Calculated properties

DFT-r2SCAN gives orthorhombic NiAu₁₄Sn intermetallic (space group Amm2) a calculated Eg^SOC of 0.00 eV.
DFT-r2SCAN gives monoclinic TaNbW intermetallic (space group C2/m) a calculated Eg^SOC of 0.00 eV.
DFT-r2SCAN gives Ba3Sn2Ge4 (space group C2/m) a calculated Eg^SOC of 0.00 eV.
DFT-r2SCAN predicts that Ti7Nb3Ga3Sb3 (space group P-62m) has a calculated Eg^SOC of 0.00 eV.
DFT-HSE06 predicts that monoclinic palladium bismuth antimonide PdBiSb (space group P2₁/m) has a calculated Eg^SOC of 0.00 eV.
DFT-r2SCAN gives hexagonal hafnium gallium antimonide Hf₅GaSb₃ (space group P6₃/mcm) a calculated Eg^SOC of 0.00 eV.
DFT-r2SCAN gives rhombohedral Sc₄PtZn₂Ga intermetallic (space group R3̄m) a calculated Eg^SOC of 0.00 eV.
DFT-r2SCAN gives tetragonal Y₂RhAu₃Ga₄ intermetallic (space group P4̄m2) a calculated Eg^SOC of 0.00 eV.
DFT-r2SCAN gives Y5AuAl4 (space group P4/mmm) a calculated Eg^SOC of 0.00 eV.
DFT-r2SCAN predicts that Ba3Au3Sn8 (space group C2/m) has a calculated Eg^SOC of 0.00 eV.
DFT-r2SCAN predicts that tetragonal Y₂Sc₂CBi₂ (space group I4/mmm) has a calculated Eg^SOC of 0.00 eV.
DFT-r2SCAN gives orthorhombic La₂Pt₅Cu₅ intermetallic (space group Pmmm) a calculated Eg^SOC of 0.00 eV.
DFT-r2SCAN gives Hf3ZrN (space group Immm) a calculated Eg^SOC of 0.00 eV.
DFT-r2SCAN predicts that Ti3TaN (space group Pm-3m) has a calculated Eg^SOC of 0.00 eV.
Experimentally, Sc5Ir4Si10 (P4/mbm) has a band gap of 0 eV (a metal, no gap). DFT-r2SCAN gives Sc5Ir4Si10 (space group P4/mbm) a calculated Eg^SOC of 0.00 eV.
DFT-r2SCAN gives orthorhombic Ca₃PtAu₂ intermetallic (space group Cmmm) a calculated Eg^SOC of 0.00 eV.